Simulation summary

2H-TaSe2, ε_[1-100] = +1.6%, uniaxial by TM -> density of states N(E) averaged over approximately EF ± 0.2 eV 0.808 states/eV per atom